DFT results

formula & space group & system & method & remark & isotropic ¹³C hyperfine coupling constant [MHz] & dipolar part of the ¹³C hyperfine interaction, (A∥ − A$_{iso}$)/2 [MHz] \\
\hline
4H-SiC & P63mc & interstitial C next to interstitial O, 4H polytype, charge +1, spin 1/2, about Cs symmetry, nucleus: C with 2 C at 1.44 to 1.48 Å and 1 Si at 1.72 Å, part of the defect and with the most spin & r2SCAN on HSE06 geometries & in a test radical the isotropic part was over 25% off the all-electron value & 97.6 & 55.4 \\